{"compound": "CaAsSe3", "space_group": "P1", "system": "I_Se defect (site 4 of 6), substituted fraction x = 1/18", "method": "vdW-DF-cx", "remark": "doubtful: it includes the strain energy of another functional's geometry", "substitution energy [eV]": -0.03}
{"compound": "Nb2Fe", "space_group": "I4/mcm", "system": "Mn_Fe defect, substituted fraction x = 1/8", "method": "HSE", "remark": "doubtful: the cell isn't fully relaxed", "substitution energy [eV]": 0.82}
{"compound": "CaGa4O7", "space_group": "C2/c", "system": "Zn_Ga defect (site 2 of 2), substituted fraction x = 1/8", "method": "r2SCAN+rVV10", "substitution energy [eV]": 3.57}
{"compound": "rock-salt ScN", "space_group": "Fm-3m", "system": "Zr substituting for Sc, 1 in 16", "method": "GGA-PBEsol", "substitution energy [eV]": -0.43}
{"compound": "MoSi2-type Au2Al", "space_group": "I4/mmm", "system": "Sn substituting for Al, 1 in 16", "method": "r²SCAN", "substitution energy [eV]": 1.35}
{"compound": "AgCuHgGeS4", "space_group": "I-4", "system": "Cl_S defect, substituted fraction x = 1/16", "method": "r²SCAN", "substitution energy [eV]": 0.41}
{"compound": "ScInN2", "space_group": "R3m", "system": "C substituting for N (site 2 of 8), 1 in 24", "method": "r2SCAN+D3(BJ)-ATM", "substitution energy [eV]": 4.16}
{"compound": "1T-HfTe2", "space_group": "P-3m1", "system": "Nb substituting for Hf, 1 in 9", "method": "r2SCAN+D3(BJ)", "substitution energy [eV]": 1.83}
{"compound": "Zr2TiIr2In3", "space_group": "Amm2", "system": "Nb_Zr defect, substituted fraction x = 1/6", "method": "GGA-PBEsol", "substitution energy [eV]": 1.10}
{"compound": "Cr3N2", "space_group": "C2/m", "system": "O substituting for N (site 2 of 3), 1 in 18", "method": "MS0", "remark": "doubtful: it includes the strain energy of another functional's geometry", "substitution energy [eV]": -1.24}
{"compound": "Ga2GeO5", "space_group": "Pnnm", "system": "S_O defect (site 2 of 4), substituted fraction x = 1/20", "method": "optB86b-vdW", "remark": "doubtful: it includes the strain energy of another functional's geometry", "substitution energy [eV]": 3.16}
{"compound": "r-TiAl2", "system": "Ag_Ti defect, substituted fraction x = 1/8", "method": "optB88-vdW", "remark": "doubtful: it includes the strain energy of another functional's geometry", "substitution energy [eV]": 1.74}
{"compound": "CrRu3", "space_group": "P-6m2", "system": "Mo substituting for Cr, 1 in 9", "method": "r²SCAN", "substitution energy [eV]": -0.36}
{"compound": "CaLa2Se4", "space_group": "I-42d", "system": "Cl substituting for Se, 1 in 16", "method": "HSE", "remark": "doubtful: it includes the strain energy of another functional's geometry", "substitution energy [eV]": 0.68}
{"compound": "Sr4PSe2", "space_group": "Cmcm", "system": "Te_P defect, substituted fraction x = 1/6", "method": "GGA-PBEsol", "substitution energy [eV]": -0.49}
{"compound": "Tl2ZnSnSe4", "space_group": "I-42m", "system": "Bi substituting for Zn, 1 in 4", "method": "GGA-PBEsol", "substitution energy [eV]": 1.52}